First-principles data

InBP2(11-20) [R3m, rhombohedral], 3.6 Å thin film | DFT-r2SCAN | ionization energy: 5.53 eV
CaCdCl4 [C2/m, monoclinic], two-dimensional crystal, 1-layer | PBE+D3 | ionization energy: 8.01 eV
iron tribromide [R-3, rhombohedral], two-dimensional crystal, 2 ML | rev-vdW-DF2 | ionization energy: 6.55 eV
GeSb2SeTe3, two-dimensional crystal | DFT (LDA) (remark: doubtful) | ionization energy: 4.63 eV